silver thioarsenate (Pmn21, orthorhombic); GGA-PBEsol; formation energy -0.09 eV per atom
MoNb3Ta2 (P-3m1, trigonal); GGA-PBE (remark: doubtful: it includes the strain energy of another functional's geometry); formation energy -0.02 eV per atom
SiH (P-3m1, trigonal), nanosheet, thickness 1 layer; r2SCAN+D3(BJ); formation energy 0.08 eV per atom
SnHf3O8 (Immm); GGA-PBE (remark: doubtful: it includes the strain energy of another functional's geometry); formation energy -3.03 eV per atom
Mo2S3Se (C2/m, monoclinic); PET-MAD-S 1.6+D3(BJ) (machine-learned potential); formation energy -0.99 eV per atom
GeGaSbTe4 (R3m), sheet, 1 layer; optB88-vdW (remark: doubtful: it includes the strain energy of another functional's geometry); formation energy -0.07 eV per atom
InGaPSb (P3m1); SevenNet-0 (machine-learned potential); formation energy -0.13 eV per atom
Bi3SbTe6 (Pm), sheet, 1 layer; r2SCAN+D3(BJ) (remark: doubtful: it includes the strain energy of another functional's geometry); formation energy -0.17 eV per atom